DFT results

Li<sub>2</sub>MgGeO<sub>4</sub> (Pmn2<sub>1</sub>) / r2SCAN / position of the hole polaron level relative to the valence band edge 2.20 eV / self-trapping energy for holes 0.88 eV
CaY<sub>2</sub>S<sub>4</sub> (Pnma) / r2SCAN / position of the hole polaron level relative to the valence band edge 0.58 eV / self-trapping energy for holes 0.02 eV